PBEsol predicts that Mg$_{3}$AlGaO$_{6}$ (magnesium aluminum gallium oxide) (space group R3m) has a mean electron mass of 0.33 m_e.